Zr₉O₂N₄ (112̄0) surface (space group P3̄c1) by DFT (r2SCAN) -> work function 3.45 eV
Sr2Pt2In (space group C2/c), (11-3) surface by r2SCAN+rVV10 -> work function 3.08 eV
NaCu₄Cd₂ZnGa₄ (301) surface (space group P4/mbm) by DFT (r2SCAN) -> work function 4.11 eV
Mo₂P (dimolybdenum phosphide) (space group Pnma), (010) surface plane by DFT (r2SCAN) -> work function 4.06 eV